Calculations on the reaction Ru(PhEt)(chd)(g) + 5/2 CH3OH(g) → Ru(s) + 7 C2H4(g) + 5/2 CO(g) (PhEt: ethylbenzene, chd: 1,3-cyclohexadiene) with CCSD(T) with measured sublimation enthalpies yield a ΔH(298 K) of reaction of 4.11 eV. With CCSD(T) with measured sublimation enthalpies, we obtain for the reaction 2 MoO2Br2(g) + SiH(CH3)3(g) → Mo(s) + MoOBr2(g) + SiBr2(g) + 3 CO(g) + 5 H2(g) a ΔH(298 K) of reaction of 6.48 eV.